{"formula": "Ge7 Si1", "sg": "Pmn21, #31", "case": "neutral Si-on-Ge antisite defect (site 5 of 7), 32-site supercell", "xc": "DFT-PBEsol", "mean outward relaxation of the nearest neighbours around the defect [angstrom]": -0.036, "maximum host-atom displacement Δr_max [angstrom]": 0.045}
{"formula": "Al2 Co1 Ni1", "sg": "P4/mmm, #123", "case": "neutral vacant Al site, 32-site supercell", "xc": "DFT-PBE", "mean outward relaxation of the nearest neighbours around the defect [angstrom]": -0.020, "maximum host-atom displacement Δr_max [angstrom]": 0.064}
{"formula": "2H-CuAlO2", "sg": "P63/mmc, #194", "case": "neutral Cu-on-Al antisite defect, 32-site supercell", "xc": "DFT-PBEsol", "mean outward relaxation of the nearest neighbours around the defect [angstrom]": 0.083, "maximum host-atom displacement Δr_max [angstrom]": 0.083}
{"formula": "Ni2ZnGe", "sg": "Fm-3m", "case": "neutral Ge vacancy, 32-atom cell", "xc": "DFT (r2SCAN)", "mean outward relaxation of the nearest neighbours around the defect [angstrom]": 0.057, "maximum host-atom displacement Δr_max [angstrom]": 0.098}
{"formula": "Al3 Ti1", "sg": "C2/m, #12", "case": "neutral vacant Ti site, 24-site supercell", "xc": "DFT (r2SCAN)", "mean outward relaxation of the nearest neighbours around the defect [angstrom]": 0.000, "maximum host-atom displacement Δr_max [angstrom]": 0.063}
{"formula": "In1 Li1", "sg": "Pm-3m, #221", "case": "neutral vacant Li site, 32-site supercell", "xc": "DFT-PBEsol", "mean outward relaxation of the nearest neighbours around the defect [angstrom]": -0.137, "maximum host-atom displacement Δr_max [angstrom]": 0.137}
{"formula": "CaIrO3-type MgGeO3", "case": "neutral vacant O site (4-fold site), 30-site supercell", "xc": "DFT-PBEsol", "mean outward relaxation of the nearest neighbours around the defect [angstrom]": 0.001, "maximum host-atom displacement Δr_max [angstrom]": 0.348}
{"formula": "Heusler NbRu2Al", "case": "neutral vacant Al site, 32-site supercell", "xc": "DFT (r2SCAN)", "mean outward relaxation of the nearest neighbours around the defect [angstrom]": 0.005, "maximum host-atom displacement Δr_max [angstrom]": 0.038}